DFT results

cubic Ba4Pu3MoO12 (Im-3m, No. 229) was studied in DFT-r2SCAN, where its nearest neighbours (Mo–O) equals 2.05 Å, its nearest neighbours (Pu–O) equals 2.16 Å and its nearest neighbours (Ba–O) equals 3.05 Å.